Crystal, Space group, Functional, C_abs/V of a small sphere in water (400–700 nm) [μm²/μm³], C_abs/V of a small sphere in water (700–1350 nm) [μm²/μm³]
PtBi2, P31m, r2SCAN+rVV10, 11, 3.6
ScHfB4, Immm, r²SCAN, 11, 12
SrMgSb2, I4/mmm, r2SCAN+rVV10, 9.0, 15
NiPt5, P-62m, r²SCAN, 14, 2.7
BaMg3Al2, C2/m, r²SCAN, 14, 5.4
PrPdP, P6_3/mmc, r²SCAN, 15, 3.2
LaScMgGa, F-43m, r²SCAN, 14, 4.2
BaRhBN, P4/nmm, r²SCAN, 23, 11
LaPd4In6, P-6m2, r²SCAN, 21, 3.9
BaCa2Au6, Immm, r²SCAN, 22, 8.9
Ba7BiSb2O2, I4/mmm, r2SCAN+rVV10, 9.5, 4.8
La6SiAs2Se3, C2/m, r2SCAN+rVV10, 11, 13
Ti3SiC, Cmcm, r²SCAN, 14, 6.1
La2Pt4InSb3, P-4m2, r²SCAN, 18, 7.8
LaRhGa2Al4, P4/mmm, r²SCAN, 15, 5.7
Y2Ni3Cu4, Fmmm, r²SCAN, 18, 4.5
Pt3B, P6_322, r²SCAN, 19, 4.7
CsTlSb, P-1, r2SCAN+rVV10, 7.5, 3.5
Sr2CaPt7Si2, R-3m, r²SCAN, 23, 4.3
RuRh4In5, P4/mmm, r²SCAN, 18, 6.7
BaNiAl6, P4/mmm, r²SCAN, 11, 6.4
LiRh2Si, Fm-3m, r²SCAN, 19, 7.8
Ta2NbIr, Ama2, r²SCAN, 9.1, 3.2
CaInSn, P2_1/c, r²SCAN, 10, 2.6
Y2Pd4Al5, Fmmm, r²SCAN, 21, 5.3
Sc4AgAu5, P4/mmm, r²SCAN, 23, 8.5
MgZr5N6, C2/m, r²SCAN, 48, 3.0
Hf4ZnGa10Al, P4mm, r²SCAN, 8.4, 3.8
SrAu2InGa, I-4m2, r²SCAN, 28, 4.5
NdIrGe2, Immm, r²SCAN, 12, 6.9
YRhGa4, Pmma, r²SCAN, 10, 2.8
Sr3Ge2N2, P2_1/m, r²SCAN, 10, 7.2